Computed values

r2SCAN meta-GGA gives ZrVW [Imma] a particle elongation (Gibbs–Wulff construction) of 1.02, a degree of flatness of the equilibrium particle shape of 1.01, an area fraction of the dominant facet family in the Wulff shape of 29 %, a weighted surface energy of the Wulff shape of 2.546 J/m², a ΔE_f (5 nm particle) of 0.276 eV atom⁻¹ and a Wulff shape sphericity Ψ of 0.97. r2SCAN+rVV10 predicts that the (10-11) surface plane of Sc₃TiO₆ [R-3] (remark: may be polar) has a surface energy per unit area of 1.70 J/m². r2SCAN meta-GGA predicts that wurtzite GaP (remark: no self-trapped carrier was found) has a self-trapping energy of the hole polaron of 0.00 eV. r2SCAN meta-GGA gives the (01-12) surface of Co3Al3Si [R-3m] a work function Φ of 4.51 eV. r2SCAN meta-GGA gives the (10-12) surface plane of CoGa₂Al₆ [P-62m] (no spin) a work function Φ of 4.23 eV. r2SCAN+rVV10 gives the (0001) surface plane of KSmSe₂ [R-3m] a surface energy per unit area of 0.60 J/m². r2SCAN+rVV10 gives D03 TaW₃ a bulk modulus B_0 of 298 GPa. DFT (PBEsol) predicts that ZrCo₂ [Fd-3m] has a mass density of 8.82 g/cc, an energy above the convex hull of competing phases of -52 meV per atom and an electronic DOS g(E_F) of 1.26 per eV per atom. In the lab, ZrCo2 (Fd-3m) shows a density of 8.46 g/cm³.